{"formula": "1T-HfS₂", "xc": "rVV10", "lowest optical phonon at the zone centre (negative if imaginary) [cm⁻¹]": 136.4}
{"formula": "tetragonal Ir₂Ni₂GeSi", "sg": "P4mm, No. 99", "xc": "LAK", "remark": "doubtful: it includes the strain energy of another functional's geometry", "formation energy [eV/atom]": -0.27}